r2SCAN run on ZrSbSe (Immm) finished: density of states at the Fermi level = 0.17 per eV per atom
r2SCAN run on Y₇NiS₅ (Cmcm) finished: density of states at the Fermi level = 0.47 per eV per atom
r2SCAN run on Sc₆PSe₂S₃ (C2/m) finished: density of states at the Fermi level = 0.39 per eV per atom
r2SCAN run on YMgPtAu (F-43m) finished: density of states at the Fermi level = 0.52 per eV per atom
r2SCAN run on Sc4Ni2Ga5 (P2/m) finished: density of states at the Fermi level = 0.53 per eV per atom
r2SCAN run on YRu₂Al₁₀ (Cmcm) finished: density of states at the Fermi level = 0.25 per eV per atom
r2SCAN run on Sc₂InGe₂ (P4/mbm) finished: density of states at the Fermi level = 0.53 per eV per atom
r2SCAN run on YMg₄Cu₂ (P4₂/mnm) finished: density of states at the Fermi level = 0.55 per eV per atom
r2SCAN run on Mg6PtAu5 (Immm) finished: density of states at the Fermi level = 0.28 per eV per atom
r2SCAN run on YScSe₂ (R3m) finished: density of states at the Fermi level = 0.24 per eV per atom
r2SCAN run on RhPdGe₂ (Pmc2₁) finished: density of states at the Fermi level = 0.30 per eV per atom
r2SCAN+rVV10 run on ordered HgTe₀.₂S₀.₈ (P3m1) finished: density of states at the Fermi level = 0.052 per eV per atom
r2SCAN run on Ba₈Pd₃Pt₂ (C2/m) finished: density of states at the Fermi level = 0.49 per eV per atom
r2SCAN run on PdPtB (P2/m) finished: density of states at the Fermi level = 0.24 per eV per atom
r2SCAN run on GdCuIn (P-62m) finished: density of states at the Fermi level = 0.45 per eV per atom
r2SCAN run on Sc₂Mo₃Si₄ (P2₁/c) finished: density of states at the Fermi level = 0.30 per eV per atom